With r²SCAN+rVV10, we obtain for the (102) surface of MgZnSi2P4 (I-4) an E_surf of 1.07 J m⁻².
Calculations on the (111) surface of Au6InAl2 (C2/c) with r²SCAN yield an E_surf of 0.77 J m⁻².
With r²SCAN, we obtain for the (110) Ga3NbZr4 surface (I4/mcm) an E_surf of 1.90 J m⁻².
With r²SCAN, we obtain for the (11-22) AlGeMo surface (P3212) an E_surf of 2.09 J m⁻².
With r²SCAN+rVV10, we obtain for the (010) As4La5Se surface (Immm) an E_surf of 0.78 J m⁻².
With r²SCAN, we obtain for the (101) surface of Nb5ZnSb2 (I4/mcm) an E_surf of 1.71 J m⁻².
With r²SCAN, we obtain for the (11-2) Gd2O5Zr surface (C2/c) an E_surf of 0.88 J m⁻².
With r²SCAN+U, we obtain for the (010) AsMo15O48Y16 surface (P-1) an E_surf of 1.67 J m⁻².
With r²SCAN+rVV10, we obtain for the (0001) surface of BiPt2Te3 (P-3m1) an E_surf of 0.39 J m⁻².
With r²SCAN, we obtain for the (010) Ag2Sr surface (Imma) an E_surf of 0.76 J m⁻².
With r²SCAN, we obtain for the (211) BiHgTi6 surface (Pm-3) an E_surf of 1.59 J m⁻².
With r²SCAN, we obtain for the (100) surface of Pd2Sn (Pnma) an E_surf of 1.05 J m⁻².